{"compound": "In2PAs", "space_group": "P-4m2, #115", "method": "GFN1-xTB (tight binding)", "remark": "without LO-TO splitting", "ω_max(Γ) [1/cm]": 337}
{"compound": "molybdenum(VI) oxide (MoO3)", "space_group": "P6/mmm, #191", "method": "PBEsol", "remark": "without LO-TO splitting", "ω_max(Γ) [1/cm]": 770, "measured": "MoO3 (Pnma): highest zone-centre phonon = 996 cm⁻¹ (298 K, b_u Mo-O1 stretch, infrared spectroscopy)"}
{"compound": "Pb7Si2C3", "space_group": "P3m1", "method": "PET-OMAD-S (machine-learned potential)", "remark": "without LO-TO splitting", "ω_max(Γ) [1/cm]": 631}
{"compound": "Sc3Au2Si4", "space_group": "C2/m, #12", "method": "SevenNet-l3i5 (machine-learned potential)", "remark": "without LO-TO splitting", "ω_max(Γ) [1/cm]": 403}
{"compound": "Ba2RuCdO6", "space_group": "Fm-3m, #225", "method": "MACE-MPA-0 (machine-learned potential)", "remark": "without LO-TO splitting", "ω_max(Γ) [1/cm]": 698}
{"compound": "B2NSb", "system": "two-dimensional crystal", "method": "PET-MAD-S 1.6 (machine-learned potential)", "remark": "without LO-TO splitting", "ω_max(Γ) [1/cm]": 1151}
{"compound": "Os9O10", "space_group": "P-1, #2", "method": "PBEsol", "remark": "without LO-TO splitting", "ω_max(Γ) [1/cm]": 721}
{"compound": "Co2AuSn", "space_group": "P4/mmm, #123", "system": "+1% biaxial strain in the (100) plane", "method": "PET-OMat-S (machine-learned potential)", "remark": "without LO-TO splitting", "ω_max(Γ) [1/cm]": 217}
{"compound": "Mg4LaIn3", "space_group": "P4/mmm, #123", "method": "PET-OMat-S (machine-learned potential)", "remark": "without LO-TO splitting", "ω_max(Γ) [1/cm]": 227}
{"compound": "γ-zirconium monohydride", "system": "+1.6% biaxial strain in the (001) plane, other dimensions held", "method": "LDA", "remark": "without LO-TO splitting", "ω_max(Γ) [1/cm]": 1318}
{"compound": "C5H8Te3", "space_group": "C2/c, #15", "method": "rVV10", "remark": "without LO-TO splitting", "ω_max(Γ) [1/cm]": 3033}
{"compound": "MgTaRu2", "space_group": "P4/mmm, #123", "method": "SevenNet-0 (machine-learned potential)", "remark": "without LO-TO splitting", "ω_max(Γ) [1/cm]": 264}
{"compound": "V3NbCo2", "space_group": "P4/mmm, #123", "method": "SevenNet-l3i5 (machine-learned potential)", "remark": "without LO-TO splitting", "ω_max(Γ) [1/cm]": 230}
{"compound": "Ru7Ni", "space_group": "Fm-3m, #225", "method": "SevenNet-0 (machine-learned potential)", "remark": "without LO-TO splitting", "ω_max(Γ) [1/cm]": 240}
{"compound": "Ni6InO8", "space_group": "Fm-3m, #225", "method": "MACE-MPA-0 (machine-learned potential)", "remark": "without LO-TO splitting", "ω_max(Γ) [1/cm]": 476}
{"compound": "LaGa2", "space_group": "P6/mmm", "system": "-2.4% biaxial strain in the (11-20) plane", "method": "r²SCAN", "remark": "without LO-TO splitting", "ω_max(Γ) [1/cm]": 261}
{"compound": "C2N4O4S3", "space_group": "C2/c, #15", "system": "at 3 GPa", "method": "rVV10", "remark": "without LO-TO splitting", "ω_max(Γ) [1/cm]": 1464}
{"compound": "Co4Pt5Zn", "space_group": "P4/mmm, #123", "method": "PBEsol", "remark": "without LO-TO splitting", "ω_max(Γ) [1/cm]": 265}
{"compound": "Pb3HgSe2Te2", "space_group": "R-3m, #166", "method": "GFN1-xTB (tight binding)", "remark": "without LO-TO splitting", "ω_max(Γ) [1/cm]": 186}
{"compound": "Ti4MoGa", "space_group": "P4/mcc", "method": "PBEsol", "remark": "without LO-TO splitting", "ω_max(Γ) [1/cm]": 292}
{"compound": "SrAuNiBiSb", "space_group": "P4/nmm, #129", "method": "PET-OMat-S (machine-learned potential)", "remark": "without LO-TO splitting", "ω_max(Γ) [1/cm]": 222}
{"compound": "In3Al2BP6", "space_group": "P3m1, #156", "method": "GFN1-xTB (tight binding)", "remark": "without LO-TO splitting", "ω_max(Γ) [1/cm]": 621}
{"compound": "Pt4Ag3", "space_group": "I4/mmm, #139", "method": "PBEsol", "remark": "without LO-TO splitting", "ω_max(Γ) [1/cm]": 186}
{"compound": "Mg6Pt2Ag", "space_group": "P-3m1", "method": "MACE-MPA-0 (machine-learned potential)", "remark": "without LO-TO splitting", "ω_max(Γ) [1/cm]": 295}